Calculated properties

a-InGaZnO4 cooled at a rate of 3 × 10¹² K/s, O atom (bonded to 2 In and 1 Ga at 1.83 to 2.12 Å), defect-free quenched configuration #2 by LAK on r2SCAN geometries (remark: such values missed their lab check; a learned potential made the glass) → ¹⁷O quadrupole coupling C_Q (eQV_zz/h) 5.22 MHz